According to r2SCAN+rVV10, HfIBr in Pnma, orthorhombic has a mean atomic volume of 28.2 A^3/atom.
At the DFT (r2SCAN) level, intermetallic Os$_{5}$Al$_{4}$ in I4/mmm, tetragonal shows a computed band gap E$_{g}$ of 0.00 eV.
According to r2SCANh, SrCdO2 in R-3m has a computed band gap E$_{g}$ of 3.09 eV.
According to r2SCAN+U, NiFe2TiO6 in R3 has a magnetic moment of 0.80 μ_B/atom.
According to DFT (r2SCAN), the mercury nickel tungsten oxide Hg$_{2}$NiWO$_{6}$ in Imm2, orthorhombic has a computed band gap E$_{g}$ of 0.30 eV.
According to r2SCAN+rVV10, the magnesium nickel selenide MgNi$_{2}$Se$_{4}$ in C2/m, monoclinic (remark: the magnetic order is undecided) has a magnetic moment of 0.29 μ_B/atom.
At the r2SCAN+U level, FeGe$_{2}$AsO$_{8}$ in Cmmm, orthorhombic shows a magnetic moment of 0.00 μ_B/atom.
According to r2SCAN+U, MnO(OH) in P2$_{1}$, monoclinic has a site magnetic moment (max.) of 3.40 μB, a net magnetization of 1.39 T and an energetic preference for ferromagnetism over the lowest-lying alternative ordering of 8.3 meV per magnetic atom.